Relaxed structures from a DFT study of an NbOI2-type monolayer of TaOClI (Cl above, I below)

They can include metastable forms, forms that only their symmetry keeps from distorting, and reference structures, such as a clean host or a free molecule. Many lattices were held, and may come from another functional.

A free-standing sheet (2 Cl, 2 I, 2 O and 2 Ta atoms), relaxed in r2SCAN+rVV10:
8
Lattice="3.8487 0 0 0 7.0879 0 0 0 19" pbc="T T F"
I 0.05 0 7.369
I 0.05 3.544 7.713
Ta 0.05 1.492 9.676
O 1.974 1.554 9.689
O 1.974 5.534 9.689
Ta 0.05 5.596 9.676
Cl 0.05 3.544 11.247
Cl 0.05 0 11.632

A free-standing sheet (2 Cl, 2 I, 2 O and 2 Ta atoms), relaxed in r2SCAN+rVV10 with the lattice free:
8
Lattice="3.8487 0.0002 0 -0.0004 7.0882 0 0 0 19" pbc="T T F"
I 0.05 0 7.369
I 0.05 3.544 7.713
Ta 0.05 1.492 9.676
O 1.974 1.554 9.689
O 1.974 5.534 9.689
Ta 0.049 5.597 9.676
Cl 0.05 3.544 11.246
Cl 0.05 0 11.632

A free-standing sheet (2 Cl, 2 I, 2 O and 2 Ta atoms), relaxed in r2SCAN:
8
Lattice="3.8548 0 0 0 7.1221 0 0 0 19" pbc="T T F"
I 0.05 0 7.37
I 0.05 3.561 7.716
Ta 0.05 1.497 9.676
O 1.977 1.558 9.689
Ta 0.05 5.625 9.676
O 1.977 5.564 9.689
Cl 0.05 3.561 11.242
Cl 0.05 0 11.63

A free-standing sheet (2 Cl, 2 I, 2 O and 2 Ta atoms), relaxed in r2SCAN with the lattice free:
8
Lattice="3.8548 0.0002 0 -0.0003 7.1224 0 0 0 19" pbc="T T F"
I 0.05 0 7.37
I 0.05 3.561 7.716
Ta 0.05 1.497 9.676
O 1.977 1.558 9.689
Ta 0.05 5.625 9.676
O 1.977 5.565 9.689
Cl 0.05 3.561 11.242
Cl 0.05 0 11.63

A free-standing sheet (2 Cl, 2 I, 2 O and 2 Ta atoms), relaxed in PBEsol:
8
Lattice="3.8508 0 0 0 7.0612 0 0 0 19" pbc="T T F"
I 0.05 0 7.388
I 0.05 3.531 7.723
Ta 0.05 1.496 9.674
O 1.975 1.557 9.68
O 1.975 5.504 9.68
Ta 0.05 5.566 9.674
Cl 0.05 3.531 11.233
Cl 0.05 0 11.612

A free-standing sheet (2 Cl, 2 I, 2 O and 2 Ta atoms), relaxed in PBEsol with the lattice free:
8
Lattice="3.8508 0.0002 0 -0.0003 7.0614 0 0 0 19" pbc="T T F"
I 0.05 0 7.388
I 0.05 3.531 7.722
Ta 0.05 1.496 9.674
O 1.975 1.557 9.68
O 1.975 5.504 9.68
Ta 0.05 5.566 9.674
Cl 0.05 3.531 11.233
Cl 0.05 0 11.612

A free-standing sheet (2 Cl, 2 I, 2 O and 2 Ta atoms), relaxed in LDA:
8
Lattice="3.83 0 0 0 7.005 0 0 0 19" pbc="T T F"
I 0.049 0 7.401
I 0.049 3.503 7.73
Ta 0.049 1.487 9.674
O 1.965 1.55 9.676
Ta 0.05 5.518 9.674
O 1.964 5.455 9.676
Cl 0.049 3.503 11.222
Cl 0.049 0 11.599

A free-standing sheet (2 Cl, 2 I, 2 O and 2 Ta atoms), relaxed in LDA with the lattice free:
8
Lattice="3.8299 0.0002 0 -0.0004 7.0051 0 0 0 19" pbc="T T F"
I 0.049 0 7.401
I 0.049 3.503 7.73
Ta 0.049 1.487 9.674
O 1.964 1.55 9.677
Ta 0.049 5.518 9.674
O 1.964 5.455 9.677
Cl 0.049 3.503 11.222
Cl 0.049 0 11.599
